crystal, system, method, remark, ¹⁷O NMR quadrupolar coupling parameter C_Q [MHz]
amorphous Ga-Zn mixed oxide with a molar Ga-to-Zn ratio of 1:1, "O atom (bonded to 3 Ga; 2.99 Å from the defect) at an O vacancy (charge +2; the missing O was bonded to 2 Ga and 2 Zn; nearest metals Ga at 1.8 Å, Ga at 2.4 Å, Zn at 2.5 Å, Zn at 2.8 Å and Zn at 2.8 Å)", LAK on r2SCAN geometries, such values missed their lab check; a learned potential made the glass; includes a lasting rearrangement of the glass, 5.29